First-principles data

HfO2 [Pca2_1], point defect H_i, net spin 0 μB at charge +1 and 1 μB at charge 0 | DD-r²SCAN + one-dimensional multiphonon theory with HSE06 coupling (remark: one charge is never the lowest (negative U); from an extrapolated curve; other routes probably dominate; near or past the s-wave limit, so it only shows fast capture; such values missed their lab check badly, and real capture can be far faster) | σ_n (direct multiphonon, 300 K, q = +1) 2.4e-14 cm²
thermal ALD of Mo on Mo(110) from MoI4, then CH3CH2OH, doses: 10 Pa for 2 s then 100 Pa for 10 s, with 5 s purges | a mean-field microkinetic model on rev-vdW-DF2 (worse than guessing on published processes) (remark: this model missed its lab check; no growth of Mo; that may be false, as this functional puts deposition too far uphill) | net growth per cycle of molybdenum at a deposition temperature of 100 °C 0.00 atoms/nm²
amorphous SiO2 slab terminated by 4.1 F per nm², reaction HfCl4 → HfCl3* + Cl* (opening one of the surface's Si-O bonds), 1.45 nm² cell | ωB97M-V//r²SCAN+rVV10 (remark: r2SCAN+rVV10 missed its lab check on barriers; one patch of a glass that a learned potential made; the slab has a lower form) | E_a from the adsorbed state 1.14 eV | transition-state energy relative to the separated reactants 0.47 eV
InGaZnO4 [P2/m], (Li_Zn + Si_Ga) complex, Ga and Zn ordered in rows, charge 0, C1 symmetry, local vibrational mode: the highest of 4 | DFT-r2SCAN (remark: its lab check passed, but had no case like this) | mode frequency (harmonic) 903 cm-1 | harmonic LVM frequency ω with ³⁰Si instead of ²⁸Si as the defect Si atom 890 cm-1
clean Ru(0001), reaction Hf(NMe2)4 → Hf(NMe2)3* + NMe2* (Hf(NMe2)4 = tetrakis(dimethylamido)hafnium) at a full inhibitor layer of benzaldehyde (bound by benzaldehyde → C7H5O* + ½ H2; 2.5 per nm²), 1.57 nm² cell | r²SCAN+rVV10 (remark: not checked against measurements; an unconfirmed saddle; the inhibitors move aside, over an unknown barrier) | transition-state energy relative to the separated reactants 1.17 eV | E_a from the adsorbed state 2.11 eV | shift of the transition-state energy by the inhibitor, inhibited less uninhibited surface, each at its best site 4.37 eV
wurtzite AlN [P63mc], B on Al's site next to Mg on Al's site, in its lowest form at each charge | DFT-HSE06 (remark: its two charges lie on unlike sites or axes; not checked against measurements) | acceptor level (0/-1) above E_v 1.33 eV | pressure coefficient of the (0/-1) charge transition level with respect to the valence band edge -36 meV/GPa | pressure coefficient of the (0/-1) transition level relative to the conduction band, as depth below the CBM 80 meV/GPa